Computed values

Q: What does RPBE//rev-vdW-DF2 give for HCOOH* → HCOO* + H* on Ru(10-15) at a TMM precoverage of 2.2 nm⁻² (1.35 nm² cell, tmm: trimethylenemethane) (remark: the layer has a lower arrangement that the search missed; the barrier may be too high, as the path starts above the reactants' lowest state; counts from the reactant's rearranged layer; the top may be too high, as its layer is in a higher form than the reactant's; the search may have missed a lower arrangement of the layer)?
A: The E_TS(covered) − E_TS(clean), both relative to the gas phase is 0.19 eV.

Task: estimate the RPBE//rev-vdW-DF2 result for the reaction MoH2Cp2* → MoHCp2* + H* on Mo(321) precovered with 1.8 (Cp) per nm² (1.67 nm² cell).
Answer: E_TS(covered) − E_TS(clean), both relative to the gas phase 1.84 eV

Task: estimate the r2SCAN+rVV10//rev-vdW-DF2 result for the reaction Ir(MeCp)(cod)* → Ir(cod)* + (MeCp)* on Ir(211) precovered with 7.7 NH per nm² (1.82 nm² cell, cod: 1,5-cyclooctadiene) (remark: the same calculation in rev-vdW-DF2 missed its lab check on clean surfaces' barriers; it binds differently on the clean surface).
Answer: E_TS(covered) − E_TS(clean), both relative to the gas phase 3.84 eV